Formula	Space group	System	Method	Remark	Formation energy [eV]
monoclinic TiCu2Al3	#6	neutral Cu vacancy (9-fold site), 24-atom cell, from the pure elements	DFT-LDA	doubtful: it includes the strain energy of another functional's geometry	1.02
Ti5InGa2	I4/mcm	neutral In vacancy, 32-atom cell, from the pure elements	HSE06 hybrid DFT	doubtful: it includes the strain energy of another functional's geometry	2.21
tetragonal Ru3GeSi2	#123	neutral Ru vacancy (14-fold site), 24-atom cell, from the pure elements	OFR2	doubtful: it includes the strain energy of another functional's geometry	1.82
CaHf3Pd12	P4/mmm	neutral Hf vacancy (site 1 of 2), 32-atom cell, from the pure elements	DFT (PBEsol)	-	5.28
monoclinic TlAlI4	#14	neutral I vacancy (site 2 of 4), 24-atom cell, from the pure elements	DFT (PBEsol)	-	2.68
monoclinic MgSn3Zn2O6	#8	neutral antisite Mg on the Zn sublattice (site 1 of 2), 24-atom cell, from the pure elements	HSE06+D3(BJ)	doubtful: it includes the strain energy of another functional's geometry	-2.31
rhombohedral Al4HfZr2C6	#166	neutral Zr self-interstitial, 52-atom cell, from the pure elements	r²SCAN+SOC	doubtful: it includes the strain energy of another functional's geometry	1.54
trigonal InGa3TeSe3	#156	neutral antisite In on the Te sublattice, 32-atom cell, from the pure elements	PET-OMat-S (machine-learned potential)	doubtful: it includes the strain energy of another functional's geometry	2.08
monoclinic W9NiSi6	#5	neutral antisite Si on the W sublattice (15-fold site), 32-atom cell, from the pure elements	r²SCAN+rVV10	doubtful: it includes the strain energy of another functional's geometry	1.42
hexagonal MgZnO2	#186	neutral Mg vacancy, 32-atom cell, from the pure elements	DFT-LDA	doubtful: it includes the strain energy of another functional's geometry	8.81
hexagonal MgHf4InN2	#187	neutral antisite Hf on the In sublattice, 32-atom cell, from the pure elements	DFT (PBEsol)	-	0.94
tetragonal Sr2Cu6As5	#139	neutral Sr self-interstitial, 26-atom cell, from the pure elements	r²SCAN+SOC	doubtful: it includes the strain energy of another functional's geometry	1.70